Calculated properties

[DFT (r2SCAN)] SrZnCr2O8 (space group #148): Sr RMS displacement per axis at 0 K = 0.051 Å, Zn RMS displacement per axis at 0 K = 0.045 Å, Cr RMS displacement per axis at 0 K = 0.040 Å, O RMS displacement per axis at 0 K = 0.064 Å
[DFT (r2SCAN)] GaIrS (space group #31): total-energy difference E(nonpolar reference) − E(polar) = 259 meV atom⁻¹